Calculated properties

Formula, Space group, Theory, Highest phonon frequency [cm-1], Mean phonon frequency [cm-1], Debye temperature of the mean phonon frequency [K], Widest phonon gap [cm-1], Zero point energy [meV/atom], Isochoric specific heat at 298 K [J/(g K)]
K2Zn(NH2)4 (potassium ammonozincate), "P-1, No. 2", r²SCAN, 3477, 991, 1902, 1798, 184.3, 1.04
Er2Mg2Ru, "I4/mmm, No. 139", r²SCAN, 237, 140, 268, 0, 26.0, 0.247